First-principles data

Task: estimate the PBEsol on HSE06 geometries result for a complex of arsenic at the silicon position and silicon on the carbon site (AsSi–SiC) in 4H-SiC (4H polytype, charge 0, spin 1/2, on the hexagonal site of C and the quasi-cubic site of Si, about Cs symmetry, nucleus: Si with 3 Si at 2.16 to 2.18 Å and 1 As at 2.21 Å, part of the defect, 2.21 Å from the atom with the most spin) (remark: this charge is never the stable one; rough, as it's sensitive to the k-mesh; the isotropic part lacks core polarization).
Answer: A_iso(²⁹Si) -22.3 MHz and anisotropic ²⁹Si hyperfine constant b (A∥ = a + 2b) -1.17 MHz

Task: estimate the HSE result for a complex of a substitutional nitrogen dopant and a substitutional sulfur dopant (NSi–SSi) in diamond cubic Si (Fd3̄m) (charge 0, spin 1/2, about C3v symmetry, nucleus: Si with 4 Si at 2.35 to 2.38 Å, 3.8 Å from the atom with the most spin, mean of 6 alike) (remark: the cell is far too small for this state; sensitive to the k-mesh; the isotropic part lacks core polarization).
Answer: A_iso(²⁹Si) -14.8 MHz and anisotropic ²⁹Si hyperfine constant b (A∥ = a + 2b) -0.65 MHz